First-principles data

| Formula | Symmetry | System | Functional | Result |
|---|---|---|---|---|
| Hf2VS6 | R-3, no. 148 | biaxially strained by +3% in the (0001) plane, cell otherwise fixed | rev-vdW-DF2 | net spin moment 0.11 μB per atom |
| CuNiSbS3 | P212121 | +1% biaxial strain in the (001) plane | DFT (r2SCAN) | orientationally averaged effective hole mass (harmonic average) 0.939 mₑ; strain energy 0.925 meV atom⁻¹; average in-plane stress (σ_xx + σ_yy)/2 (tensile > 0) 0.905 GPa |